We ran the study of a defect (r²SCAN, against HSE06's band edges) on Li on Zn's site in ilmenite-type ZnTiO3 in R-3 and found that its E_form (mid-gap Fermi level, growth conditions favoring the defect) is 0.25 eV.
We ran r2SCAN on the (102) surface of CdSiAsP in I212121 and found that its surface formation energy is 0.72 J/m2.